Computed values

1. H-covered 4H-SiC(000-1), neutral N atom on C's site, 0.98 nm² cell: r2SCAN+rVV10 Bader charge of the N atom (in the third atomic layer) -2.38 e, Bader charge of the N atom (in the fifth atomic layer) -2.39 e, Bader charge of the N atom (in the top atomic layer, without that site's H) -2.38 e
2. N replacing C in the Ti3AlC(001)/m-HfO2(001)/Ti3AlC(001) MIM stack, located in the electrode at a distance of 2.1 Å from interface #1, CN = 6 (Ti), areal concentration 7.5×10¹³ cm⁻²: LAK (remark: one site in one model) net Bader charge of the N atom -2.09 e
3. tetragonal BaTiO3 [P4mm], N on O's site, on the 2c site with 2 Ti neighbours at a mean 1.99 Å: r2SCAN meta-GGA (remark: the perfect host is probably unstable at 0 K) net atomic charge of N from Bader analysis, defect charge state +5 0.37 e, net atomic charge of N from Bader analysis, defect charge state +4 0.04 e, net atomic charge of N from Bader analysis, defect charge state +2 -0.55 e, net atomic charge of N from Bader analysis, defect charge state 0 -1.22 e, net atomic charge of N from Bader analysis, defect charge state -1 -1.50 e
4. alpha-aluminium trifluoride, N_{i} defect: r2SCAN meta-GGA (remark: the guest may have taken a host atom's site) net atomic charge of N from Bader analysis, defect charge state +3 0.91 e, net atomic charge of N from Bader analysis, defect charge state -3 -2.38 e
5. zinc-blende gallium monophosphide [F-43m], N_{i} defect: r2SCAN meta-GGA net atomic charge of N from Bader analysis, defect charge state +1 -2.03 e, net atomic charge of N from Bader analysis, defect charge state 0 -1.87 e, net atomic charge of N from Bader analysis, defect charge state -1 -1.80 e
6. α-gallium sesquioxide, N_{O} defect: r2SCAN meta-GGA (remark: this charge state isn't settled) net atomic charge of N from Bader analysis, defect charge state +5 0.54 e, net atomic charge of N from Bader analysis, defect charge state 0 -1.25 e, net atomic charge of N from Bader analysis, defect charge state -1 -1.66 e
7. C-type dysprosium sesquioxide, N_{i} defect: r2SCAN meta-GGA (remark: the guest may have taken a host atom's site) net atomic charge of N from Bader analysis, defect charge state -3 -1.81 e
8. rutile magnesium difluoride, N_{F} defect: r2SCAN meta-GGA net atomic charge of N from Bader analysis, defect charge state +3 0.65 e, net atomic charge of N from Bader analysis, defect charge state +2 0.06 e, net atomic charge of N from Bader analysis, defect charge state +1 -0.39 e, net atomic charge of N from Bader analysis, defect charge state 0 -0.86 e, net atomic charge of N from Bader analysis, defect charge state -1 -1.60 e, net atomic charge of N from Bader analysis, defect charge state -2 -2.33 e